Simulation summary

PBEsol on HSE06 geometries run on hexagonal GaN, P_N defect, charge +1, spin 1/2, about C1 symmetry, nucleus: Ga with 3 N at 1.93 Å and 1 P at 2.23 Å, 2.23 Å from the atom with the most spin finished: ⁶⁹Ga quadrupole coupling constant = 9.37 MHz, integrated spin magnetization in the atom's Voronoi volume = 0.001 electrons